First-principles data

r2SCAN gives FeNiAl5 (space group Amm2) an average partial charge on iron by Bader partitioning of -4.94 e.
r2SCAN predicts that hexagonal In3Ir2Mg3 (space group P-62m) has an electric field gradient V_zz at Ir of -4.04 ×10²¹ V/m² and an Ir quadrupolar asymmetry parameter η_Q of 0.00.
r2SCAN predicts that the 197Au Mössbauer spectrum of Au4GeBi (space group F-43m) has a quadrupole splitting (QS) at the Au site of -2.87 mm/s, an electric field gradient V_zz at Au of -27.1 ×10²¹ V/m² and an Au quadrupolar asymmetry parameter η_Q of 0.00.
r2SCAN with spin–orbit coupling predicts that tetragonal Zn4CoSc5 (space group P4/mmm) has a magnetic anisotropy energy density of -0.028 MJ/m³ and an E_MAE of -0.031 meV per magnetic atom.
r2SCAN shifted to the HSE06 gap predicts that Sr2PaO4 (space group Pbam) has a refractive index at 589 nm of 1.54.
r2SCAN gives orthorhombic CuIr2Ca2 (space group Immm) an electric field gradient V_zz at Ir of 10.6 ×10²¹ V/m² and an Ir quadrupolar asymmetry parameter η_Q of 0.26.
r2SCAN gives Sr2La6Cu3IrO16 (space group C2/m) an unsigned on-site spin magnetic moment (Ir, w/ SOC) of 0.35 μ_B and a spin contribution to the total magnetic moment with SOC of 1.67 μB per formula unit.
r2SCAN with spin–orbit coupling gives tetragonal AuMn2Ti3 (space group P4/mmm) a magnetic anisotropy energy density of -1.32 MJ/m³ and an E_MAE of -0.38 meV per magnetic atom.
r2SCAN with HSE06 band edges predicts that the Nb_{Cu} defect in monoclinic Nb3CuO8 (space group P2_1/c) has a transition level (2+/0) above E_v of 1.34 eV and a transition level (2+/0) below E_c of 0.43 eV.
r2SCAN shifted to the HSE06 gap with spin–orbit coupling predicts that RbPo (space group Pbam) has a refractive index at 589 nm of 2.18.
r2SCAN with spin–orbit coupling predicts that conduction electrons in alpha-quartz-type BAsO4 has a Seebeck coefficient S at T = 600 K and doping concentration 1e+21 cm⁻³ of -33 μV K⁻¹.
r2SCAN with HSE06 band edges gives a La5Si3 contact to InAlAs2(001) (remark: this method failed its lab check) an electron injection barrier of 0.19 eV and a hole injection barrier of 1.17 eV.
r2SCAN gives orthorhombic PtNiTlO4 (space group Imma) a Curie point temperature of 65 K, a mean-field transition temperature T_MF of 87 K, a Curie–Weiss temperature of 87 K and a bandwidth of the spin-wave dispersion of 47 meV.
HSE06 with spin–orbit coupling predicts that hole transport in rhombohedral ZnCd4S5 (space group R3m) has a maximum power factor divided by relaxation time at 300 K of 9.4 ×10¹⁰ W/(m K² s), a maximum power factor divided by relaxation time at 600 K of 31 ×10¹⁰ W/(m K² s) and a maximum power factor divided by relaxation time at 900 K of 57 ×10¹⁰ W/(m K² s).
r2SCAN+U shifted to the HSE06 gap predicts that NiP3O9 (space group P-1) has a direct absorption coefficient at 589 nm of 5.8 per μm.
r2SCAN predicts that Ti4IrZn (space group C2/m) has an electric field gradient V_zz at Ir of -10.7 ×10²¹ V/m², an Ir quadrupolar asymmetry parameter η_Q of 0.00, an unsigned quadrupole coupling constant (QCC) of Ir of 212 MHz and a highest pure quadrupole resonance frequency of iridium of 106 MHz.
r2SCAN gives the 193Ir Mössbauer effect in orthorhombic PdIrNi2 (space group Pmmm) a quadrupole splitting (QS) at the Ir site of 1.13 mm/s, an electric field gradient V_zz at Ir of 7.30 ×10²¹ V/m² and an Ir quadrupolar asymmetry parameter η_Q of 0.00.
r2SCAN with spin–orbit coupling predicts that tetragonal Zn3Ru (space group I4/mmm) has a magnetic anisotropy energy density of -0.15 MJ/m³ and an E_MAE of -0.051 meV per magnetic atom.
r2SCAN with spin–orbit coupling gives conduction electrons in triclinic BaP8 (space group P-1) (remark: The undoped crystal's own electrons and holes change the coefficient by 10 μV/K or more up to 10¹⁸ per cm³ at 900 K, and the second set's often at heavier doping and lower temperature too. Those values hang on the gap, and on giving electrons and holes the same relaxation time. r2SCAN usually makes a gap too narrow. HSE06 gives these bands a gap of 1.44 eV) a maximum power factor divided by relaxation time at 900 K of 35 ×10¹⁰ W/(m K² s).
r2SCAN with spin–orbit coupling predicts that Zr2CuGe4 (space group Cmcm) (remark: The undoped crystal's own electrons and holes change the coefficient by 10 μV/K or more up to 10²¹ per cm³ at 300 K, up to 10²¹ at 600 K and up to 10²¹ at 900 K, and the second set's often at heavier doping and lower temperature too. Those values hang on the overlap, and on giving electrons and holes the same relaxation time) has an intrinsic thermopower at 600 K of 9 μV K⁻¹ and an intrinsic thermopower at 900 K of 12 μV K⁻¹.
r2SCAN+rVV10 gives La4IrS3 (space group Cmmm) an electric field gradient V_zz at Ir of -34.5 ×10²¹ V/m², an Ir quadrupolar asymmetry parameter η_Q of 0.12, an unsigned quadrupole coupling constant (QCC) of Ir of 681 MHz and a highest pure quadrupole resonance frequency of iridium of 341 MHz.
r2SCAN with HSE06 band edges gives the V_{O} defect in orthorhombic ZnCd2MgO4 (space group Imma) (Wyckoff position 8i (0.23, 0.25, 0.49)) (remark: further charges may be stable) a double donor level (2+/+) below E_c of 0.12 eV and a donor level (+/0) below E_c of 0.03 eV.
r2SCAN+rVV10 predicts that HgBeTe2 (space group Cm) has a one-dimensional rms displacement of Hg atoms at 298 K of 0.159 Å, a one-dimensional rms displacement of Be atoms at 298 K of 0.120 Å and a one-dimensional rms displacement of Te atoms at 298 K of 0.113 Å.
r2SCAN predicts that tetragonal Ga2CuIrLa (space group P4/nmm) has an unsigned quadrupole coupling constant (QCC) of Ir of 434 MHz and a highest pure quadrupole resonance frequency of iridium of 217 MHz.